Simulation summary

Zr2NbCN2 (I4/mmm), neutral Nb vacancy, 30-atom cell, from the pure elements by r2SCAN → E_form 3.08 eV
In2PBi (I-42d), (110) facet, 4.5 Å film by r2SCAN → surface energy 0.37 J m-2